First-principles data

Formula  Space group  Case  Method  Result
CoMgO₃(0001) surface  R-3  film thickness 13.5 Å  r²SCAN  electron work function 7.15 eV
SnNiLa₃  P6₃/mmc  Cd_Sn, 1 in every 6 substituted  HSE  ΔE_sub 0.69 eV